* TiTaCo2Al8 (No. 44), under biaxial strain of +2% in the (001) plane: PBEsol theoretical Eg 0.00 eV
* Cd2ZnS2Se (No. 156): GW (G0W0 from PBE) theoretical Eg 1.19 eV